DFT results

Crystal & Symmetry & Functional & Result \\
\hline
Co3YB2 & P6/mmm, #191 & r2SCAN meta-GGA & compression modulus 206 GPa \\
Ni3O5B & P2/m, #10 & r²SCAN+U & shear elastic modulus 76.2 GPa; Young's modulus of elasticity 202 GPa; Poisson ratio 0.33; ρ_calc 5.40 g/cm^3; bulk modulus 190 GPa; universal anisotropy 0.76 \\
WCa2O5 & C2, #5 & r2SCAN meta-GGA & compression modulus 85 GPa \\
C11H16O6 & P21 & r²SCAN+rVV10 shifted to the HSE06 gap & static refractive index n(0) 1.57; clamped-ion dielectric permittivity ε(∞) 2.46; n at 589 nm 1.58; static electronic birefringence 0.086; birefringence at a wavelength of 589 nm 0.095; νd 55 \\
Zn4Co3 & I4/mmm, #139 & r2SCAN meta-GGA & nearest-neighbour spacing d(Co–Co) 2.36 Å; first-neighbor distance r(Co–Zn) 2.55 Å \\
Cs2MoCl6 & Fm-3m & r²SCAN+U+rVV10 & magnetization 0.088 T \\
AuAgBaSb2 & P4/nmm, #129 & r²SCAN+rVV10 & number of 5p electrons per barium atom in filled states 6.0; Ba 5p-band center vs. EF (occupied states) -13.85 eV; number of 4d electrons per silver atom in filled states 9.9; Ag 4d-band center vs. EF (occupied states) -4.84 eV; number of 5d electrons per gold atom in filled states 9.7; Au 5d-band center vs. EF (occupied states) -5.05 eV \\
NiFe6Ge6 & Immm, #71 & r2SCAN meta-GGA & Bader volume averaged over Fe sites 11.1 Å^3; Bader volume averaged over Ni sites 13.1 Å^3; Bader volume averaged over Ge sites 15.8 Å^3 \\
Ti4Ca4GeSi3O20 & P1, #1 & r2SCAN meta-GGA & hole effective mass at 16° from the normal to the bc plane 1.5 m_0; hole effective mass at 16° from the b axis 6.8 m_0 \\
PdTlCl6 & C2/m, #12 & r²SCAN+rVV10 & density of states effective mass of holes 13 m_0; valence-band effective DOS at 300 K 1.2e+21 cm⁻³; energy offset ΔE to the next same-spin valence band 0.00 eV \\
ReRb2F7 & C2/c, #15 & r2SCAN meta-GGA & E_form -2.74 eV atom⁻¹ \\
In8PdMg2 & P4/mmm, #123 & r2SCAN meta-GGA & DOS at EF 0.38 per eV per atom \\